DFT results

With G₀W₀@r2SCAN (with r2SCAN's spin-orbit coupling added), we obtain for tetragonal TlInSe2 in I4/mcm a computed direct bandgap Eg,dir (G0W0 with SOC) of 1.32 eV and a computed G₀W₀+SOC gap difference Eg(direct) − Eg(fundamental) of 0.00 eV. With G₀W₀@r2SCAN (with r2SCAN's spin-orbit coupling added), we obtain for Bi2O3 in Fd-3m a computed direct bandgap Eg,dir (G0W0 with SOC) of 3.93 eV and a computed G₀W₀+SOC gap difference Eg(direct) − Eg(fundamental) of 0.07 eV. Calculations on Fr3KPt2BiSb3 in P21/m with G₀W₀@r2SCAN (with r2SCAN's spin-orbit coupling added) yield a computed direct bandgap Eg,dir (G0W0 with SOC) of 1.31 eV and a computed G₀W₀+SOC gap difference Eg(direct) − Eg(fundamental) of 0.25 eV. Calculations on ZrSe2S in P21/m with G₀W₀@r2SCAN (with r2SCAN's spin-orbit coupling added) yield a computed direct bandgap Eg,dir (G0W0 with SOC) of 1.60 eV and a computed G₀W₀+SOC gap difference Eg(direct) − Eg(fundamental) of 0.11 eV. With G₀W₀@r2SCAN (with r2SCAN's spin-orbit coupling added), we obtain for BaHgSnTe4 in P4/nbm a computed direct bandgap Eg,dir (G0W0 with SOC) of 1.17 eV and a computed G₀W₀+SOC gap difference Eg(direct) − Eg(fundamental) of 0.00 eV. With G₀W₀@r2SCAN (with r2SCAN's spin-orbit coupling added), we obtain for Ba2Sr3(BO3)3Cl in C2221 a computed direct bandgap Eg,dir (G0W0 with SOC) of 6.66 eV and a computed G₀W₀+SOC gap difference Eg(direct) − Eg(fundamental) of 0.08 eV. With G₀W₀@r2SCAN (with r2SCAN's spin-orbit coupling added), we obtain for MgAl2Sb2Se4 in P-3m1 a computed direct bandgap Eg,dir (G0W0 with SOC) of 1.02 eV and a computed G₀W₀+SOC gap difference Eg(direct) − Eg(fundamental) of 0.04 eV. With G₀W₀@r2SCAN, we obtain for BF3 in P41212 a computed direct bandgap Eg,dir (G0W0 with SOC) of 14.50 eV and a computed G₀W₀+SOC gap difference Eg(direct) − Eg(fundamental) of 0.03 eV. With G₀W₀@r2SCAN (with r2SCAN's spin-orbit coupling added), we obtain for AcAs in P63/mmc a computed direct bandgap Eg,dir (G0W0 with SOC) of 0.56 eV and a computed G₀W₀+SOC gap difference Eg(direct) − Eg(fundamental) of 0.00 eV. Calculations on BiAlO3 in Pcca with G₀W₀@r2SCAN (with r2SCAN's spin-orbit coupling added) yield a computed direct bandgap Eg,dir (G0W0 with SOC) of 3.98 eV and a computed G₀W₀+SOC gap difference Eg(direct) − Eg(fundamental) of 0.10 eV. Calculations on Bi4O7 in P-1 with G₀W₀@r2SCAN (with r2SCAN's spin-orbit coupling added) yield a computed direct bandgap Eg,dir (G0W0 with SOC) of 2.50 eV and a computed G₀W₀+SOC gap difference Eg(direct) − Eg(fundamental) of 0.15 eV. Calculations on Sb2Te3 in Pnma with G₀W₀@r2SCAN (with r2SCAN's spin-orbit coupling added) yield a computed direct bandgap Eg,dir (G0W0 with SOC) of 0.77 eV and a computed G₀W₀+SOC gap difference Eg(direct) − Eg(fundamental) of 0.04 eV.